Calculated properties

* As_Si at the coincidence interface of tetragonal MoSi2(110) with wurtzite AlN(000-1) terminated by N, substituting for Si 0.8 Å from the interface plane, one solute atom per 0.71 nm², matched at 4:9 surface cells, rotated by 0.1°, AlN strained by -2.8% and -3.1%: DFT-r2SCAN (remark: not checked against measurements; an idealized interface, with no sites tried inside the AlN) segregation energy E_seg (zero: solute substituting in bulk MoSi2, negative: bound) -0.59 eV
* C substituting for Si at the coincidence interface of tetragonal MoSi2(110) with Ta-terminated WC-type TaN(0001), substituting on the most compressed Si site, one solute atom per 0.71 nm², matched at 4:9 surface cells, rotated by 0.1°, TaN strained by 2.8% and 2.5%: DFT-r2SCAN (remark: not checked against measurements; an idealized interface, with no sites tried inside the TaN) segregation energy E_seg (zero: solute substituting in bulk MoSi2, negative: bound) -0.40 eV
* As replacing Si at the (114)[1-10] STGB in C11b MoSi2, substituting on the most open Si site, one solute atom per 0.81 nm²: DFT-r2SCAN (remark: not checked against measurements) segregation energy E_seg (zero: solute substituting in bulk MoSi2, negative: bound) -0.37 eV
* S substituted for Si at the coincidence interface of tetragonal MoSi2(110) and the TiN(001) surface, one solute atom per 1.06 nm², matched at 6:12 surface cells, rotated by 1.7°, TiN strained by 2.7% and -3.8%: RPBE (remark: not checked against measurements; an idealized interface, with no sites tried inside the TiN) segregation energy at the most stable site, relative to a substitutional site in bulk MoSi2 (negative = favorable segregation) -1.46 eV
* P-on-Mo substitution at the tetragonal-MoSi2(110)/α-quartz-SiO2(0001) coincidence interface, O-terminated on the SiO2 side, one solute atom per 1.59 nm², matched at 9:7 surface cells, rotated by 19°, SiO2 strained by 4.4% and 4%: RPBE (remark: not checked against measurements; an idealized interface, with no sites tried inside the SiO2; the partner has distorted) segregation energy at the most stable site, relative to a substitutional site in bulk MoSi2 (negative = favorable segregation) -6.05 eV
* S on Si at the coincident-site interface of tetragonal MoSi2 (110) and bcc Ta (110), one solute atom per 1.06 nm², matched at 3:7 surface cells, rotated by 24.7°, Ta strained by 1.4% and -3.1%: DFT-r2SCAN (remark: not checked against measurements; an idealized interface, with no sites tried inside the Ta) segregation energy at the most stable site, relative to a substitutional site in bulk MoSi2 (negative = favorable segregation) -1.07 eV
* Co-for-Mo substitution at the coincidence interface of Si-terminated 3C-SiC(111) on tetragonal MoSi2(110), substituting for Mo 3.4 Å from the interface plane, one solute atom per 0.71 nm², matched at 4:9 surface cells, rotated by 0.1°, SiC strained by -2% and -2.3%: DFT-r2SCAN (remark: not checked against measurements; an idealized interface, with no sites tried inside the SiC) segregation energy E_seg (zero: solute substituting in bulk MoSi2, negative: bound) -0.30 eV